{"compound": "Al1 Co2 Si2", "space_group": "P3̄m1, No. 164", "system": "substitutional ruthenium impurity at the cobalt site, site fraction 1/12", "method": "AM05", "electronic DOS in a window of about ±0.4 eV centered on the Fermi energy [states/eV per atom]": 0.364}
{"compound": "Al1 Au1 Hf1", "space_group": "P6̄2m, No. 189", "method": "r2SCAN+D3(BJ)-ATM", "electronic DOS in a window of about ±0.2 eV centered on the Fermi energy [states/eV per atom]": 0.319}
{"compound": "lithium chromium diphosphate", "space_group": "P2₁, No. 4", "system": "neutral oxygen monovacancy (site 1 of 7), cell size N_atoms = 44", "method": "PBEsol", "total magnetization of the cell [μB]": 12, "maximum spin magnetic moment on a single atom [μB]": 2.556}
{"compound": "La2 Mg1 Y1", "space_group": "C2/m, No. 12", "system": "neutral yttrium monovacancy, 32-site supercell, all Δμ = 0 relative to the elemental phases", "method": "MACE-MPA-0 (machine-learned potential)", "energy of formation [eV]": 1.39}
{"compound": "Mg1 O4 V2", "space_group": "I4₁/amd, No. 141", "system": "substitutional lead impurity at the vanadium site, site fraction 1/8", "method": "r2SCAN-L", "electronic DOS in a window of about ±0.4 eV centered on the Fermi energy [states/eV per atom]": 0.433, "spin polarization ratio near the Fermi energy [%]": 10.55, "total magnetization of the cell [μB]": 1.104, "maximum spin magnetic moment on a single atom [μB]": 1.695}
{"compound": "(010) Ta1 Ti1 surface", "space_group": "Cmmm, No. 65", "system": "thickness t = 8.0 Å", "method": "PBEsol", "calculated band gap Eg [eV]": 0.00}
{"compound": "(110) As1 Rh1 S1 surface", "space_group": "P2₁3, No. 198", "system": "thickness t = 4.1 Å", "method": "r2SCAN", "average nearest-neighbor distance [Å]": 2.246, "extent of the slab's atomic coordinates along the surface normal [Å]": 4.177, "minimum nearest-neighbour distance [Å]": 2.217}
{"compound": "O8 Sc1 Si2 Ta1", "space_group": "I4̄, No. 82", "system": "substitutional aluminum impurity at the scandium site, site fraction 1/4", "method": "r2SCAN", "unit cell dimension a [Å]": 4.634, "c lattice constant [Å]": 10.36, "average distance from the dopant site to its 8 nearest neighbors [Å]": 2.126, "change in cell volume per atom [%]": -1.198}
{"compound": "Ag1 Co3 Cu2", "space_group": "Cm, No. 8", "system": "substitutional rhodium impurity at the cobalt site (next to 4 Ag, 5 Co and 3 Cu), site fraction 1/18", "method": "r2SCAN", "energy of substitution [eV]": -0.25}
{"compound": "chromium(III) oxide chloride", "system": "substitutional nitrogen impurity at the oxygen site in a sheet, 12.5% N substitution", "method": "HSE06", "CBM depth below vacuum [eV]": 6.18}
{"compound": "Hf2 Mn1 Rh1", "space_group": "P4/mmm, No. 123", "system": "substitutional chromium impurity at the manganese site, site fraction 1/8", "method": "PBEsol", "electronic DOS in a window of about ±0.4 eV centered on the Fermi energy [states/eV per atom]": 0.571, "spin polarization ratio near the Fermi energy [%]": -3.65, "total magnetization of the cell [μB]": 0.305, "maximum spin magnetic moment on a single atom [μB]": 0.229}
{"compound": "In1 S1 Sb1", "space_group": "C2/m, No. 12", "method": "LDA", "lowest zone-center optical phonon frequency (negative if imaginary) [1/cm]": 48.44}